When Ba2Sr2Ti2Te3Se5 (P1) is calculated with hybrid DFT (HSE06), the mean distance from Te to its nearest neighbour is 2.614 Å.